Calculated properties

formula & symmetry & case & method & result \\
\hline
In2GaAlO6 & P-6m2 & -1.6% uniaxial strain along [0001] & HSE06@PBE & computed bandgap 3.20 eV \\
InGaNAs & R3m & - & SevenNet-l3i5 (machine-learned potential) & average volume per atom 19.6 Å3/atom \\